We ran MACE-MPA-0 (machine-learned potential) on B3GaP4 (P3m1) and found that its formation energy is -0.2 eV per atom.

When PRu2SiY (I4mm) is calculated with DFT-PBEsol, the formation energy is -1.1 eV per atom.

When NbSi4Ti (Amm2) is calculated with LAK, the formation energy is -0.4 eV per atom.

When CaH4KRb (I4mm) is calculated with DFT (LDA), the formation energy is -0.4 eV per atom.

We ran DFT (LDA) on AlO3Sb (Pm-3m) and found that its formation energy is -2.1 eV per atom.

We ran RPA@r2SCAN on AsPd2SiSr (I4mm) and found that its formation energy is -0.8 eV per atom.

We ran OFR2 on NbTi3 (I4/mmm) and found that its formation energy is 0.1 eV per atom.

When HfSe5TeTiZr (P1) is calculated with MACE-MPA-0 (machine-learned potential) (remark: doubtful: it includes the strain energy of another functional's geometry), the formation energy is -1.2 eV per atom.

We ran hybrid DFT (HSE06) on Al2Hf6Pt (P-62m) and found that its formation energy is -0.5 eV per atom.

When Cd4SSeTe2 (P3m1) is calculated with MACE-MPA-0 (machine-learned potential), the formation energy is -0.5 eV per atom.

We ran DFT (r2SCAN) on S2Te5Zn7 (R3m) and found that its formation energy is -0.6 eV per atom.

We ran r2SCAN+D3(BJ) on B2NP (P-4m2) and found that its formation energy is -0.5 eV per atom.